{"compound": "MgLa2Te4", "space_group": "R-3m, no. 166", "method": "rev-vdW-DF2", "elastic stiffness constant C33 [GPa]": 38.21, "elastic stiffness constant C44 [GPa]": 8.59, "Poisson's ratio (Voigt–Reuss–Hill average)": 0.295}
{"compound": "CdZnS2", "space_group": "P4/mmm, no. 123", "method": "PBEsol", "θD from elastic constants [K]": 343.8}
{"compound": "Cs3K3Bi2", "space_group": "P3m1", "method": "PBEsol", "remark": "doubtful: the gap is so narrow that the bands may be crossed or inverted", "calculated bandgap [eV]": 0.1}
{"compound": "MnFe2B4", "space_group": "Immm, no. 71", "method": "r²SCAN+rVV10", "remark": "doubtful", "formation energy from the elements [eV atom⁻¹]": -0.3}
{"compound": "TiSnPtSe6", "space_group": "Cm, no. 8", "method": "mBEEF", "remark": "doubtful: it includes the strain energy of another functional's geometry", "formation energy from the elements [eV atom⁻¹]": -0.6}
{"compound": "FeRh3Al2", "space_group": "P4/mmm, no. 123", "method": "PET-OMat-S (machine-learned potential)", "V/N [Å³/atom]": 14}
{"compound": "Pt6Cu3AlIn2", "space_group": "C2/m, no. 12", "method": "LDA", "electronic DOS in a window of about ±0.4 eV centered on the Fermi energy [states/eV per atom]": 0.251}
{"compound": "Ba2SnGeO6", "space_group": "P4/mmm, no. 123", "system": "fixed Ba2SnPbO6 cell", "method": "HSE06", "remark": "doubtful", "calculated lowest direct bandgap [eV]": 0.619}
{"compound": "Ga8P7Sb", "space_group": "I-42m, no. 121", "system": "+1.6% biaxial strain in (001), no Poisson relaxation", "method": "r²SCAN", "me* [m_0]": 0.14}
{"compound": "Na8AgAuBr6", "space_group": "Immm, no. 71", "method": "PET-OMAD-S (machine-learned potential)", "G_Hill [GPa]": 10.61, "E_VRH [GPa]": 26.90, "Poisson's ratio (Voigt–Reuss–Hill average)": 0.268, "aggregate compressional wave velocity VP [km/s]": 2.972, "aggregate shear-wave velocity VS [km/s]": 1.673, "θD from elastic constants [K]": 185.9}
{"compound": "W3Se4", "space_group": "P6_3/m, no. 176", "method": "r²SCAN", "formation energy from the elements [eV atom⁻¹]": -0.1}
{"compound": "GeSSe", "space_group": "P63mc", "method": "LAK", "remark": "doubtful: it includes the strain energy of another functional's geometry", "formation energy from the elements [eV atom⁻¹]": -0.1}
{"compound": "AuPd3", "space_group": "Cmmm, no. 65", "system": "under an applied pressure of 6 GPa", "method": "r²SCAN", "unit-cell edge length a [angstrom]": 5.544, "lattice parameter b [angstrom]": 7.861, "lattice constant c [angstrom]": 2.769, "volumetric mass density [g cm⁻³]": 14.20, "avg. NN distance rNN [angstrom]": 2.769, "minimum distance from Au to its nearest neighbors [angstrom]": 2.769}
{"compound": "ZrSnS4", "space_group": "P-4m2", "system": "-2% uniaxial strain along [001]", "method": "PET-MAD-S 1.6+D3(BJ) (machine-learned potential)", "strain energy Es [meV atom⁻¹]": 1.501, "σ (uniaxial, tension positive) [GPa]": -1.002}
{"compound": "RbSbF4", "space_group": "C2, no. 5", "method": "mBJ", "calculated bandgap [eV]": 5.6}
{"compound": "In7AlP8", "space_group": "Amm2", "method": "LDA", "me* [m_0]": 0.05}